First-principles data

With PBEsol, we obtain for Li2PdAl(110) (space group F-43m) (6.5 Å thick film) (remark: doubtful: it includes the strain energy of another functional's geometry) a γ_surf of 1.1 J/m².

With AM05, we obtain for W replacing Cr in orthorhombic CrB (substitution level 1/12) (remark: doubtful: it includes the strain energy of another functional's geometry) an energy of substitution of 0.5 eV.

With PBE+D3(BJ), we obtain for Bi2Sb6SeSTe10 (space group Pm) an atomic volume of 31 A^3/atom.

With SevenNet-l3i5 (machine-learned potential), we obtain for fcc Co(111) (4.0 Å thick film) a γ_surf of 2.2 J/m². Experimentally, Co (Fm-3m) has a mean surface energy of 1.95 J/m² (solid-vapour, near melting point).